Computed values

uncoated wurtzite-phase ZnO (10-10), ordered monolayer of the thiol C11H24OS (R-SH → RS* + H*, R = 11-hydroxyundecyl, H* on a surface anion), 4.47 molecules per nm², 3 per cell; r2SCAN+rVV10 on rev-vdW-DF2 geometries (remark: this kind of calculation missed its lab check; such changes were mostly too negative); coating-induced work function change Δφ from the vacuum level shift under flat-band conditions: -0.86 eV
clean GaN(10-10) surface, ordered monolayer of the thiol C12H10S (R-SH → RS* + H*, R = biphenyl-4-yl, H* on a surface anion), 4.06 molecules per nm², 2 per cell; rev-vdW-DF2 (remark: this kind of calculation missed its lab check; such changes were mostly too negative); coating-induced work function change Δφ from the vacuum level shift under flat-band conditions: -0.67 eV
bare Ag(111), ordered monolayer of the phosphonic acid C11H25O4P (R-PO(OH)2 → RPO3H* + ½ H2, R = 11-hydroxyundecyl), 4.63 molecules per nm², 1 per cell; BEEF-vdW on rev-vdW-DF2 geometries (remark: this kind of calculation missed its lab check; such changes were mostly too negative); work function shift ΔΦ on coating: -0.07 eV
bare Ti(0001) substrate, ordered monolayer of the amine C12H27N (R-NH2 → RNH2*, R = dodecyl), 3.85 molecules per nm², 2 per cell; BEEF-vdW on rev-vdW-DF2 geometries (remark: this kind of calculation missed its lab check; r2SCAN+rVV10's magnetism here may be an artefact; such changes were mostly too negative; without spin, though the layer may be magnetic); work function shift ΔΦ on coating: -2.39 eV
bare tetragonal SrTiO3(001), TiO2-ended, ordered monolayer of the alcohol C10H5F17O (R-OH → RO* + H*, R = 1H,1H,2H,2H-perfluorodecyl, H* on a surface anion), 1.65 molecules per nm², 1 per cell; BEEF-vdW on rev-vdW-DF2 geometries (remark: this kind of calculation missed its lab check; such changes were mostly too negative); coating-induced work function change Δφ from the vacuum level shift under flat-band conditions: 0.00 eV
bare Nb(110) substrate, ordered monolayer of the phosphonic acid C8H19O3P (R-PO(OH)2 → RPO3H* + ½ H2, R = octyl), 5.21 molecules per nm², 2 per cell; rev-vdW-DF2 (remark: this kind of calculation missed its lab check; such changes were mostly too negative); work function shift ΔΦ on coating: -2.52 eV
bare rutile SnO2(110), ordered monolayer of the carboxylic acid C9H18O2 (R-COOH → RCOO* + H*, R = octyl, H* on a surface anion), 4.66 molecules per nm², 2 per cell; r2SCAN+rVV10 on rev-vdW-DF2 geometries (remark: this kind of calculation missed its lab check; sensitive to the slab's thickness; such changes were mostly too negative; not every molecule is bonded to the surface; protons moved, so the layer isn't quite the equation's product); coating-induced work function change Δφ from the vacuum level shift under flat-band conditions: -2.24 eV
pristine (110) surface of rutile GeO2, ordered monolayer of the thiol C18H38S (R-SH → RS* + H*, R = octadecyl, H* on a surface anion), 4.2 molecules per nm², 3 per cell; BEEF-vdW on rev-vdW-DF2 geometries (remark: this kind of calculation missed its lab check; sensitive to the slab's thickness; such changes were mostly too negative; not every molecule is bonded to the surface; protons moved, so the layer isn't quite the equation's product); coating-induced work function change Δφ from the vacuum level shift under flat-band conditions: -1.49 eV